First-principles data

[SevenNet-l3i5 (machine-learned potential)] tetragonal MnCu3Al4 [P4/mmm, tetragonal]: ΔHf = -0.24 eV per atom